Computed values

At the r2SCAN+rVV10 level, NiPtSe4 (P2/m) shows a χ (monolayer) of 5.13 eV, a monolayer thickness between outermost atomic centers of 2.64 Å, an interlayer spacing in the crystal of 5.07 Å and a shortest interlayer contact of 3.30 Å.
According to r2SCAN+rVV10, YOI (P4/nmm) has a χ (monolayer) of 2.63 eV, a monolayer thickness between outermost atomic centers of 5.97 Å, a layer strain upon isolation from the bulk of 0.0 %, an interlayer spacing in the crystal of 9.20 Å and a shortest interlayer contact of 4.26 Å.
According to r2SCAN+rVV10, FeTa2S5 (Cmcm) has a χ (monolayer) of 5.50 eV, a monolayer thickness between outermost atomic centers of 4.31 Å, an interlayer spacing in the crystal of 6.20 Å and a shortest interlayer contact of 3.53 Å.
According to r2SCAN+rVV10, InSnS2Br (P21/m) has a χ (monolayer) of 4.41 eV, a monolayer thickness between outermost atomic centers of 6.48 Å, an interlayer spacing in the crystal of 6.34 Å and a shortest interlayer contact of 3.41 Å.
At the r2SCAN+rVV10 level, BiSbF8 (P21/m) shows a χ (monolayer) of 5.04 eV, a monolayer thickness between outermost atomic centers of 6.61 Å, an interlayer spacing in the crystal of 6.05 Å and a shortest interlayer contact of 2.61 Å.
According to r2SCAN+rVV10, GeOSe (P21/c) has a χ (monolayer) of 3.46 eV, a monolayer thickness between outermost atomic centers of 4.90 Å, an interlayer spacing in the crystal of 7.33 Å and a shortest interlayer contact of 3.52 Å.
According to r2SCAN+rVV10, MgZnF4 (C2/m) has a χ (monolayer) of 3.08 eV, a monolayer thickness between outermost atomic centers of 1.92 Å, a layer strain upon isolation from the bulk of -0.2 %, an interlayer spacing in the crystal of 4.26 Å and a shortest interlayer contact of 2.93 Å.
At the r2SCAN+rVV10 level, SiTe2 (P21/c) shows a χ (monolayer) of 3.68 eV, a monolayer thickness between outermost atomic centers of 3.78 Å, an interlayer spacing in the crystal of 6.63 Å and a shortest interlayer contact of 3.86 Å.
At the r2SCAN+U+rVV10 level, LiMnI3 (C2/m) shows a χ (monolayer) of 2.96 eV, a monolayer thickness between outermost atomic centers of 9.90 Å, a layer strain upon isolation from the bulk of 0.0 %, an interlayer spacing in the crystal of 11.68 Å and a shortest interlayer contact of 4.23 Å.
According to r2SCAN+rVV10, PtSnSe4 (C2/m) has a χ (monolayer) of 4.73 eV, a monolayer thickness between outermost atomic centers of 3.01 Å, an interlayer spacing in the crystal of 5.80 Å and a shortest interlayer contact of 3.64 Å.
According to r2SCAN+rVV10, AsSe2 (C2/m) has a χ (monolayer) of 4.11 eV, a monolayer thickness between outermost atomic centers of 3.08 Å, an interlayer spacing in the crystal of 4.94 Å and a shortest interlayer contact of 3.30 Å.
According to r2SCAN+rVV10, YSbBr6 (C2) has a χ (monolayer) of 3.41 eV, a monolayer thickness between outermost atomic centers of 3.20 Å, an interlayer spacing in the crystal of 6.34 Å and a shortest interlayer contact of 3.90 Å.